First-principles data

formula, system, theory, remark, result
"F/Si(111) (1 ML, one F on each top Si)", "surface Si atom (bonded to 3 Si, and to Cl of the adsorbate; 1.6 Å below the adsorbate-free surface's top heavy atom) beside reacted AlMe2Cl (turned into C2H6AlClF (with F from the slab, on Si)), at a coverage of 0.87/nm²", HSE06 ΔSCF on r²SCAN+rVV10 geometries, "its lab check passed, but had no case like this; an idealized termination; other products may be lower", "Si 2p3/2 core ionization energy (relative to the vacuum level of the surface with no adsorbate, calibrated using one experimental peak) 107.11 eV; Si 2p3/2 chemical shift referenced to the substrate's own Si 2p3/2 line 0.93 eV"
MoO2Cl2* → MoO2Cl* + Cl* on Mo(321) precovered with 7.2 CH3/nm², slab area 1.11 × 10⁻¹⁴ cm² per cell, harmonic transition-state theory on rev-vdW-DF2, "this method missed its lab check on clean surfaces' barriers; the barrier may be too high, as the path starts above the reactants' lowest state; the layer rearranges into a higher form than its reference, and a lower one may exist; the search may have missed a lower arrangement of the layer; no saddle was found on the path; may be too fast, as any rise to the separated fragments isn't counted", "log10 of the reactive sticking coefficient at 300 °C, neglecting site blocking by the layer 0.0"